Task: estimate the r²SCAN result for an iron-on-palladium substitution in CsCl-type AlPd (1 in 16) (remark: doubtful).
Answer: substitution energy E_sub 1.34 eV

Task: estimate the MACE-MPA-0 (machine-learned potential) result for a vanadium-on-titanium substitution in a sheet of Ti2HfTe6 (1 in 8).
Answer: substitution energy E_sub 1.15 eV